First-principles data

| Compound | Space group | experimental value | Method | Result |
|---|---|---|---|---|
| YAg$_{2}$ | P6/mmm, hexagonal | - | PBEsol | density 8.042 g/cm³; mean distance to the nearest neighbour 2.864 Å; lattice constant a 4.693 Å; lattice constant c 3.298 Å; mean distance from the Ag site to its 3 nearest neighbours 2.709 Å |
| tetragonal BiOI | - | band gap 1.8 eV (PbFCl type, approximate) | HSE06@PBE | computed band gap 2.34 eV |
| Rb3Cl2Br | P-6m2 | - | PBE+D3(BJ) | lowest optical phonon at the zone centre (negative if imaginary) 45.65 cm⁻¹ |
| MgGeP$_{2}$ | R$\bar{3}$m, rhombohedral | - | PBEsol | density of states within about 0.2 eV of the Fermi level 0.485 states/eV per atom; mean Fermi velocity 5.808 10⁵ m/s |